Computed values

Crystal  Symmetry  System  Theory  Result  lab value
rhombohedral BaTiO3  R3m, rhombohedral  +3% axial strain in the [0001] direction  revPBE  computed smallest direct gap 2.894 eV  unstrained BaTiO3 (tetragonal, P4mm): smallest direct gap 3.05 eV (single crystal, 298 K, from k^2 extrapolation, optical absorption edge)
trigonal Mn2PBr  P3m1, trigonal  fixed Mn2PI cell  LDA  mean Fermi velocity 1.673 10⁵ m/s; largest spin moment on one atom 4.050 μB  -
HfTa2Nb3C6  Cm  +3% biaxial strain in the (100) plane  PBEsol  lattice constant a 16.18 Å; lattice constant b 3.254 Å; lattice constant c 5.640 Å; density 10.63 g/cm³; mean distance to the nearest neighbour 2.248 Å; shortest distance from Ta to its first shell of neighbours 2.233 Å  -
SiTeO4  Cmmm  -  PET-OMat-S (machine-learned potential)  bulk modulus 181 GPa  -